Calculated properties

According to r²SCAN+rVV10, a (1 2 0) slab of orthorhombic AsB4P3 in Pmn21, #31 has a surface formation energy of 1.78 J/m^2.
According to r²SCAN, monoclinic N5Ti6 in C2/m, #12 has a magnetization M of 0.00 μB per atom.
At the G₀W₀@r²SCAN (with r²SCAN's spin-orbit coupling added) level, monoclinic O7Si2Tl2 in C2/m, #12 shows a computed minimum direct band gap (G0W0+SOC) of 3.73 eV and a computed offset of the smallest direct gap above the band gap in G0W0 with SOC of 0.58 eV.
According to r²SCAN, tetragonal BiCu2MoNi4 in I-4m2, #119 has a volume per atom of 14.2 Å³ per atom.
At the r²SCAN level, hexagonal GaTb2Tc3 in P63/mmc, #194 shows a G of 48 GPa and a modulus of elasticity of 130 GPa.
According to HSE, cubic Mg2Mn3O8 in P4332, #212 has a computed minimum vertical gap between the valence and conduction bands of 3.69 eV and a ρ_calc of 4.11 g/cm^3.
According to r²SCAN, YGe4 in P-3m1 has a ρ_calc of 5.56 g/cm^3, a decomposition energy (negative if stable) of 146 meV/atom, an E_coh per atom of 4.19 eV per atom and a density of states at the Fermi level of 0.33 per eV per atom.
According to r²SCAN, the (001) surface of ZrCo2Si2 in Pbcm has a surface formation energy of 1.84 J/m^2.
At the r²SCAN level, orthorhombic MoO8Sr5 in Pnnm, #58 shows a magnetization M of 0.00 μB per atom.
At the r²SCAN+rVV10 level, monoclinic BeMg2Te4Zn in Pc, #7 shows an electron effective mass in the lightest direction of 0.52 mₑ, a largest principal value of the conduction-band effective mass tensor of 0.64 mₑ, an interband spacing to the next-higher band at the electron band edge of 0.06 eV, a smallest splitting between the lowest and next conduction bands near the conduction band minimum of 0.00 eV, a splitting between the spin-up and spin-down conduction band minima of 0.00 eV and a m_h* along the lightest direction of 0.90 mₑ.
According to r²SCAN, pyrite-type zinc disulfide has a magnetization M of 0.00 μB per atom.
According to r²SCAN, the (321) surface of Ti4Ru7As6 in Im-3m has a surface formation energy of 1.61 J/m^2.
At the r²SCAN level, Cr46Rh7Al6 in I4/mmm shows a heat of formation of -0.19 eV per atom.
According to r²SCAN, rhombohedral MoNSi62 in R3m, #160 has a magnetization M of 0.00 μB per atom.
At the r²SCAN level, Ni4Zn2AlGe in P4/mmm shows a bulk elastic modulus of 177 GPa.
According to HSE06+D3, tetragonal CsCuKLiTe2 in P-4m2, #115 has a computed minimum vertical gap between the valence and conduction bands of 1.94 eV, a computed band gap with SOC of 1.70 eV, a ρ_calc of 4.90 g/cm^3 and a decomposition energy (negative if stable) of 23 meV/atom.
According to GGA-PBEsol, orthorhombic Al6GeTi3 in Cmmm, #65 has a G of 72 GPa and a modulus of elasticity of 178 GPa.
According to r²SCAN, tetragonal CoIr2Ni2OsPt4 in P4/mmm, #123 (remark: the magnetic order is undecided) has a largest local moment of 2.22 μ_B, a magnetisation μ_0M of 0.00 T, an absolute spin polarisation at the Fermi level of 0.00 % and a min(E_non-FM) − E_FM of -0.9 meV per magnetic atom.
At the r²SCAN level, a (3 3 1) slab of cubic dinickel boride in Fm-3m, #225 (spin-restricted) shows a surface formation energy of 2.28 J/m^2.
According to r²SCAN+rVV10, a (0 1 1) slab of orthorhombic BrCuHgTe in Pmma, #51 has a surface formation energy of 0.30 J/m^2.
At the RPBE level, a (2 0 -1) slab of monoclinic Co3Ge4 in C2/m, #12 shows a RPBE-calculated adsorption energy E_ads for OH of 0.06 eV, a chlorine adsorption energy calculated with the RPBE functional of -0.53 eV and a Cl adsorption energy minus OH adsorption energy (RPBE) of -0.59 eV.
According to r²SCAN+rVV10, Ba24PbTh7S56 in Amm2 has a heat of formation of -1.95 eV per atom.
At the r²SCAN level, a (1 0 1) slab of orthorhombic B3CoTi in Cmcm, #63 (spin-restricted) shows a work function of 4.54 eV.
At the GGA-PBEsol level, monoclinic N13O3Zr14 in Pm, #6 shows a G of 132 GPa and a modulus of elasticity of 330 GPa.